compound & case & method & remark & result \\
\hline
gas-phase protolysis Pt(acac)2 + HCOOH → Pt(HCOO)(acac) + Hacac & Hacac: acetylacetone (enol), acac: acetylacetonate & r²SCAN-D4//ωB97X-D3(BJ) & the same calculation in ωB97M-V missed its lab check on activation energies; the saddle lies below the separated products; part of the path wasn't followed, so the barrier may be higher & enthalpic barrier at 298 K from infinitely separated reactants along the singlet reaction path 44.8 kJ mol⁻¹ \\
the gas-phase reaction BH2(OtBu) → BH2(OH) + Me2C=CH2 & - & r²SCAN-D4//PBE0-D3(BJ) & not checked against measurements & ΔH‡ (298 K), one step 200.1 kJ mol⁻¹ \\
gas-phase reaction BHCl2 → BCl + HCl & - & optB88-vdW//PBE0-D3(BJ) & the same calculation in ωB97M-V missed its lab check on main-group barriers; the saddle lies below the separated products & enthalpy of activation at 298 K for a single step 325.0 kJ mol⁻¹ \\
gas-phase reaction Ir(C5Me5)(cod) + NH3 → Ir(NH2)(cod) + C5Me5H & cod: 1,5-cyclooctadiene & ωB97M-V//PBE0-D3(BJ) & not checked against measurements; the saddle lies below the separated products; the functionals disagree widely; the barrier from the reactants' complex may be much higher & enthalpy of activation at 298 K (one step, relative to separated reactants) 191.2 kJ mol⁻¹; ΔG^‡ at 298 K, 1 bar for one step, referenced to isolated reactants 243 kJ mol⁻¹; ΔG^‡ at 500 K, 1 bar for one step, referenced to isolated reactants 279 kJ mol⁻¹; ΔG^‡ at 700 K, 1 bar for one step, referenced to isolated reactants 314 kJ mol⁻¹ \\